Computed values

| crystal | space group | system | functional | remark | net magnetic moment μ [μB/atom] | experiment |
|---|---|---|---|---|---|---|
| trigonal Ru$_3$PtNi$_2$ | P3m1 | - | vdW-DF | - | 0.20 | - |
| orthorhombic Ba$_2$MnO$_3$ | Immm | - | rMS-RPBEl | - | 0.55 | - |
| ScV3O6 | R3 | - | SOGGA | - | 0.60 | - |
| monoclinic Y$_2$Co$_2$RhPb | C2/m | - | LDA (VWN) | - | 0.07 | - |
| VWS₃Se | P3m1, No. 156 | (0001) in-plane biaxial strain of +0.5% | r2SCAN-L | - | 0.15 | - |
| trigonal CsNaMoCl$_6$ | P312 | (0001) plane strained biaxially by +2.4%, remaining dimensions unchanged | DFT (LDA) | - | 0.22 | - |
| rhombohedral Ni$_4$Au | R-3m | pressurized to 8 GPa | MS1 | doubtful: the cells may be in different spin or electronic states, so their differences needn't come from the stated change | 0.61 | - |
| tetragonal GdTeSe$_2$O | P4/nmm | applied [100]–[001] shear of +3.6% | PBEsol+U | - | 1.40 | - |
| ScCo2Sn | Fm-3m | -1.5% biaxial strain in the (001) plane | r2SCAN+SOC | - | 0.28 | unstrained ScCo2Sn (Fm-3m): saturation moment per atom = 0.255 μB (at 4.2 or 5 K) |
| tetragonal MnPt$_2$Ga | P4/mmm | - | BLYP | not the ground state | 1.03 | - |
| monoclinic CaMnS$_2$O$_8$ | C2/m | - | DFT-HSE06 | - | 0.42 | - |
| Hf2CrRh | P4/mmm | - | DFT-PBEsol | - | 0.21 | - |